First-principles data

| compound | space group | case | functional | result |
|---|---|---|---|---|
| CrAl | Fd-3m, No. 227 | +1.5% (110) biaxial strain | LDA | magnetic moment per atom 0.00 Bohr magnetons per atom |
| TlVF8 | Amm2 | on the lattice of TlNbF8 | r²SCAN | computed bandgap 2.02 eV |